Calculated properties

DD-PBE0 on HSE06 geometries predicts that a S–Ga defect pair (S_Ge–Ga_Ge) in diamond-cubic germanium (at the measured lattice, charge 0, spin 1/2, about C3v symmetry, nucleus: Ge with 4 Ge at 2.45 Å, 6.11 Å from the atom with the most spin, mean of 6 alike) (remark: the cell is far too small for this state; sensitive to the k-mesh; the isotropic part lacks core polarization) has a ⁷³Ge Fermi contact hyperfine interaction of -17.4 MHz and a b(⁷³Ge) (hyperfine tensor with A∥ = a + 2b) of -0.38 MHz.